r2SCAN+rVV10 run on WTaC2 (#164), using the TiTaC2 cell parameters finished: density of states within about 0.4 eV of the Fermi level = 0.388 states/eV per atom
optB86b-vdW run on WV3S6Te2 (P3m1) finished: density of states within about 0.4 eV of the Fermi level = 0.430 states/eV per atom, spin polarisation near the Fermi level = -31.23 %, largest spin moment on one atom = 0.808 μB